formula  space group  method  absorption of a small sphere in water (400 to 700 nm) [μm²/μm³]  absorption of a small sphere in water (700 to 1350 nm) [μm²/μm³]
Ru₂CrGa  Fm3̄m, #225  r²SCAN  6.8  2.2
Ca2AgAu3Zn4  P-4m2  r²SCAN  23  3.0
CuZnSn  F4̄3m, #216  r²SCAN  9.5  4.4
CaScIn₂  P4/mmm, #123  r²SCAN  16  5.4
CdSnBi₂  I4̄2d, #122  r²SCAN+rVV10  12  5.9
BaSrCa₂Pt  P4/mmm, #123  r²SCAN  37  8.6
LaAgIn₂  Cmcm, #63  r²SCAN  18  6.4
Cu₂NiSn  Pmmn, #59  r²SCAN  19  5.5
Ti₄NiPd  P4/mmm, #123  r²SCAN  15  3.9
CaRh₂Ga₅  Immm, #71  r²SCAN  20  5.3
Ho₂MgGe₂  P4/mbm, #127  r²SCAN  11  5.0
HfVCr₄  F4̄3m, #216  r²SCAN  7.7  2.1